First-principles data

| compound | symmetry | case | theory | remark | energy of CO2's fragments side by side in RPBE [eV] |
|---|---|---|---|---|---|
| Er2Pt9Ga3 | I4/mmm | (001) surface | RPBE | on (001), C next to Pt, O to Ga and Pt | 1.75 |
| MgV10Cu7(001) | Amm2, No. 38 | - | RPBE | on the MgCu side of (001), C next to Cu, O to Cu and Mg | -0.26 |
| Pd2MnIn(110) | Fm-3m, No. 225 | - | RPBE | on (110), nearest to Mn | 0.85 |
| L12 Ni3Ge(111) | - | - | RPBE | on (111), nearest to Ge and Ni | 0.49 |
| ErPt5Ga2(001) | I4/mmm, No. 139 | - | RPBE | on (001), nearest to Ga | 2.22 |